Calculated properties

Q: What does r²SCAN give for MoNi2Al (space group P4/mmm, No. 123)?
A: The (ρλ)_c is 10.64 10⁻¹⁶ Ω m².

Task: estimate the HSEsol result for CoV (space group Pm-3m, No. 221).
Answer: mean density of states in a window of roughly ±0.2 eV centred on EF 0.247 states/eV per atom, spin polarization near EF 58.19 % and max. atomic spin moment ms 1.809 μ_B

Q: What does GGA-PBEsol give for Cd3SnS2Se2 (space group Cmmm, No. 65) (remark: without LO-TO splitting)?
A: The highest optical phonon frequency at Γ is 212 1/cm.

Task: estimate the GGA-PBEsol result for ScAgSeTe (space group R-3m, No. 166) (at a pressure of 1.5 GPa) (remark: doubtful).
Answer: average ε∞ 13.99 and directionally averaged long-wavelength refractive index 3.741

Task: estimate the B3LYP result for GdSeF (space group P4/nmm).
Answer: magnetic moment 2.33 μB/atom

Task: estimate the r²SCAN result for Pb6CdSTe6 (space group R3m) (+0.75% biaxial strain in the (0001) plane) (remark: without LO-TO splitting).
Answer: highest optical phonon frequency at Γ 186 1/cm

Q: What does MACE-MPA-0+D3(BJ) (machine-learned potential) give for Ba2Sb2O5 (space group P21/c)?
A: The V/N is 17.9 Å3/atom.

Task: estimate the r²SCAN result for YTeCl (space group P4/nmm, No. 129).
Answer: formation energy -2.05 eV atom⁻¹

Task: estimate the optPBE-vdW result for Ba2PtCu (space group R3m).
Answer: formation energy -0.52 eV atom⁻¹

Task: estimate the r2SCAN+D3(BJ) result for Ba4Te3O (space group Pm-3m, No. 221).
Answer: mh* (harmonic average over directions) 1.369 m_e

Task: estimate the GGA-PBEsol result for LiHfIrGe (space group F-43m, No. 216) (sheared by +3% between the [001] and [110] axes).
Answer: total (electronic + ionic) dielectric constant 27.0

Q: What does r²SCAN give for Mg2Zn3Te5 (space group I-4m2)?
A: The V/N is 30.6 Å3/atom.